Simulation summary

SnNi3S4 (P-43m) was studied in DFT-PBEsol, where its density of states within about 0.2 eV of the Fermi energy equals 0.890 states/eV per atom, its G_VRH equals 29.21 GPa, its Hill Young's modulus E_H equals 75.64 GPa, its single-crystal elastic constant C11 equals 108.8 GPa, its single-crystal elastic constant C12 equals 37.78 GPa and its single-crystal elastic constant C44 equals 25.63 GPa.